First-principles data

Sc3Zr3Ru3CuPt2 in Imm2 was studied in hybrid DFT (HSE06), where its density of states within about 0.4 eV of the Fermi level equals 0.369 states/eV per atom and its energy of mixing from ScZrRuPt and ScZrRuCu in the F-43m structure equals -28.27 meV/atom.
Within BLYP, tetragonal LaRuGe in P4/nmm, tetragonal is found to have a density of states within about 0.2 eV of the Fermi level of 0.860 states/eV per atom.
Within DFT-PBEsol, monoclinic CuNbO₃ in C2/m, monoclinic (biaxial ε_∥ = -1.5%, (100) plane) (remark: doubtful) is found to have a static dielectric constant of 19.6.
Within DFT-PBEsol, orthorhombic GaAl₂N₃ in Imm2, orthorhombic is found to have a volume of 10.8 Å³/atom.
cubic MgHfAgZn in F4̄3m, cubic was studied in PET-OMat-S (machine-learned potential), where its bulk modulus equals 89 GPa.
CaPd2AsP3 in Imm2 was studied in PBEsol+DMFT, where its largest lasting moment of a d shell in the paramagnet equals 0.000 μB, its largest instantaneous moment of a d shell equals 0.709 μB and its mass enhancement of the quasiparticles equals 1.015.
Within hybrid DFT (HSE06), monoclinic La₃YLu₂Se₃S₃ in Cm, monoclinic is found to have a volume of 23.9 Å³/atom.
rhombohedral MnZnSn₂O₆ in R3, rhombohedral was studied in PBEsol+DMFT, where its calculated band gap equals 2.54 eV.